Simulation summary

According to PET-OMat-S (machine-learned potential), In3CoNi2 [Cmmm, No. 65] has a formation energy of -0.1 eV per atom. According to r2SCAN meta-GGA, In2CuAg [Pmm2, No. 25] has a formation energy of 0.1 eV per atom.